| Crystal | System | Method | Remark | Core-level O 1s binding energy (from the vacuum level of the adsorbate-free surface, calibrated to one measured line) [eV] | Core-level O 1s binding-energy shift (relative to the substrate's own line) [eV] |
|---|---|---|---|---|---|
| α-cristobalite SiO2(101) with 4.9 single silanols per nm² | O atom (in Cl3H2HfO3Ti; bonded to H and Hf; accepting an H bond from O) of the adsorbed product of the step Hf-O-H* + TiCl4 → Hf-O-TiCl3* + HCl (earlier: HfCl4 binds at O-H and loses Cl as HCl, then H2O replaces the grafted group's Cl with OH, releasing HCl (three times)), coverage 0.61 per nm² | PBEsol ΔSCF on r2SCAN+rVV10 geometries | its lab check passed, but had no case like this; the product may have lower forms | 538.18 | 0.24 |